Calculated properties

rhombohedral Ge4Si3C (space group R3m), (11-20) face, 9.4 Å film by LDA → calculated band-gap energy 0.0 eV
tetragonal YInN2 (space group P4/nmm), (100) face, 6.9 Å film by PBE → electron affinity 3.6 eV
hexagonal NbMnGe (space group P-62m) by LDA → net magnetic moment μ 0.2 Bohr magnetons per atom
α-potassium acid fluoride (space group I4/mcm), (100) face, 5.5 Å film by PET-OMAD-S (machine-learned potential) → surface energy γ 0.2 J/m^2
BN (space group F-43m), (110) surface, 15.3 Å film by r2SCAN → surface energy γ 3.0 J/m^2
RbKBi4 (space group I-4m2) by PBEsol → average DOS within approximately ±0.4 eV of the Fermi level 0.514 states/eV per atom, KBi2–RbBi2 mixing energy (Fd-3m endmembers as reference) 1.398 meV atom⁻¹
tetragonal Ti3HfCN3 (space group P4/mmm), neutral vacancy on the Hf sublattice, 32-atom cell by r2SCAN → average DOS within approximately ±0.4 eV of the Fermi level 0.317 states/eV per atom
monoclinic ordered Ge0.8Si0.2 (space group C2/m), neutral vacancy on the Ge sublattice (site 4 of 4), 30-atom cell by TPSS (remark: doubtful) → total spin moment per cell 0.261 μB, maximum spin magnetic moment on a single atom 0.042 μB
IrPdGe (space group P4/nmm), neutral Ir vacancy, 24-atom cell, from the pure elements by r2SCAN (remark: doubtful: the cell's symmetry or starting geometry may have kept it from a lower structure) → E_form 0.6 eV
rhombohedral ordered Sc0.25In0.25Al0.5N (space group R-3m), Si substitutional on Al, 12.5% Si by PBE → lattice parameter a 3.061 angstrom, c 30.39 angstrom, average distance from the dopant site to its 6 nearest neighbors 2.018 angstrom, relative change in mean atomic volume -0.707 %
rh-diindium trioxide, (0001) face, 9.7 Å film by LDA → surface energy γ 1.4 J/m^2
monoclinic ordered PtPdGe0.5Si1.5 (space group Pm) by r2SCAN+rVV10 → average DOS within approximately ±0.4 eV of the Fermi level 0.257 states/eV per atom